DFT results

Calculations on HfZr5VSb2 (space group #38) with LDA yield a computed band gap of 0.00 eV.
Calculations on neutral oxygen at an interstitial site in SrAg4Ge2 (space group #10) (28-atom cell, from the pure elements) with HSE06 (remark: doubtful: it includes the strain energy of another functional's geometry) yield a formation energy of -1.34 eV.
Calculations on ScTa2Ga4 (space group I4/mmm) with r2SCAN-L (remark: doubtful: it includes the strain energy of another functional's geometry) yield a formation energy of -0.36 eV/atom.
With LDA, we obtain for Sn substituting for In in K2TlInO4 (space group P2/m) (1 in 4) (remark: doubtful: it includes the strain energy of another functional's geometry) a substitution energy of 0.21 eV.
With TM, we obtain for Mg4NiCu (space group #124) (remark: doubtful: it includes the strain energy of another functional's geometry) a formation energy of -0.06 eV/atom.
With r2SCAN, we obtain for Pd6AuIn8 (space group R-3) a lattice constant a of 7.884 Å, a lattice constant c of 16.56 Å, a density of 9.804 g/cm³, a mean distance to the nearest neighbour of 2.739 Å and a shortest distance between two atoms of 2.727 Å.
Calculations on Y4RuSe3 (space group Cmmm) with r2SCAN yield a lattice constant a of 8.529 Å, a lattice constant b of 11.58 Å, a lattice constant c of 3.963 Å, a density of 5.887 g/cm³, a mean distance to the nearest neighbour of 2.778 Å and a mean distance from Ru to its 6 nearest neighbours of 2.761 Å.
With optPBE-vdW, we obtain for the (001) surface of Ni8Al (space group #139) (7.0 Å film) (remark: doubtful: it includes the strain energy of another functional's geometry) a surface energy of 2.29 J/m2.
With HISS, we obtain for the (11-20) surface of CsAgTeCl6 (space group P312) (3.5 Å film) (remark: doubtful: a missing or small moment may come from starting with too little spin, or none) an ionization energy of 6.65 eV.
With PBEsol, we obtain for silicon on the phosphorus site (site 2 of 2) in Al3P2As (space group #4) (1 in 16) (remark: doubtful) a net spin moment of the cell of 0.250 μB and a largest spin moment on one atom of 0.050 μB.
Calculations on WRuNiSi3 (space group R3m) with r2SCAN+rVV10 (remark: doubtful: it includes the strain energy of another functional's geometry) yield a formation energy of -0.16 eV/atom.
With LDA, we obtain for a 2D slab of TiCr3Te8 (space group #166) (1 layer) a work function of 5.33 eV.
With PET-OMat-S (machine-learned potential), we obtain for La2NiAu2 (space group #12) a bulk modulus of 67 GPa.
Calculations on Ag2Ga2GeO6 (space group #12) with revTPSS yield a mean electron effective mass of 0.38 m_e.
With HISS, we obtain for the (010) surface of Sr5Si4 (space group #12) (9.6 Å film) a computed band gap of 0.00 eV.
With r2SCAN, we obtain for SrPt3Ga2 (space group #191) an elastic constant C44 of 62.39 GPa, a Poisson's ratio (Hill average) of 0.292, a longitudinal speed of sound in a polycrystal of 4.365 km/s, a transverse speed of sound in a polycrystal of 2.364 km/s and an elastic Debye temperature of 297.8 K.